Calculated properties

## ZnBe2MgSe2S2 (space group No. 3)
PBEsol+U results
electron effective mass m*: 0.49 m₀

## Cd4MgSSe4 (space group No. 44)
r2SCAN results
electron effective mass m*: 0.13 m₀

## KNa2TlCl4 (space group P2/m)
TASK results
electron effective mass m*: 0.92 m₀

## Ag2Sr2Se3 (space group No. 12)
r2SCAN results
electron effective mass m*: 0.18 m₀

## Na2KSbO4 (space group No. 121)
PBEsol results
electron effective mass m*: 0.45 m₀

## HgBa2O2Cl2 (space group No. 12)
r2SCAN+D3(BJ) results
electron effective mass m*: 0.63 m₀

## In2CuAgTe4 (space group No. 121)
r2SCAN results
remark: doubtful: the gap is so narrow that the bands may be inverted
electron effective mass m*: 0.03 m₀

## B2BrI5 (space group Pm)
PBEsol+D3(BJ) results
electron effective mass m*: 1.19 m₀

## TlCaSbBr6 (space group No. 149)
r2SCAN results
remark: doubtful
electron effective mass m*: 1.12 m₀

## KHI2 (space group No. 140)
r2SCAN+D3(BJ)-ATM results
electron effective mass m*: 0.77 m₀

## Li3Cl2At (space group No. 44)
rev-vdW-DF2 results
electron effective mass m*: 0.39 m₀

## Pb6S5Se (space group C2/m)
r2SCAN results
remark: doubtful
electron effective mass m*: 0.17 m₀